Computed values

W2MoCrN4 (P-3m1) (-2% uniaxial strain along [0001]) was studied in AM05 (remark: doubtful: the average over energy may be far from the value at the Fermi level itself, and can even change the other way), where its N(E) within ~0.2 eV of E$_F$ equals 0.463 states/eV per atom. Sn$_3$S$_5$Se (P3m1, No. 156) (+1.5% equibiaxial strain in (0001), other strain components zero) was studied in PET-MAD-S 1.6+D3(BJ) (machine-learned potential), where its strain energy per atom equals 5.410 meV per atom and its ⟨σ$_∥$⟩ (tension positive) equals 2.396 GPa. TiNbCAl (R3m) was studied in MS2, where its N(E) within ~0.2 eV of E$_F$ equals 0.286 states/eV per atom and its mean Fermi velocity ⟨v$_F$⟩ equals 3.441 10⁵ m/s. Within PBE+SOC, Ag$_2$PdSn (Pm, No. 6) (+2% equibiaxial strain in (001), other strain components zero) is found to have a computed band gap of 0.00 eV.